crystal; system; method; remark; largest void radius at 21% strain (measured to the nearest nucleus) [Å]; largest lateral slip between neighbouring atoms at 21% strain [Å]
W segregated to a substitutional site at the Σ5 (310)[001] STGB in fcc Cu; one W atom per 0.20 nm² of boundary, pulled along its normal at 0 K with the lateral lattice held, 40-site bicrystal 3.6 Å across at its narrowest with boundaries 12 Å apart, strain counted from the clean bicrystal's length; r2SCAN meta-GGA; not fully relaxed; 2.6; 1.3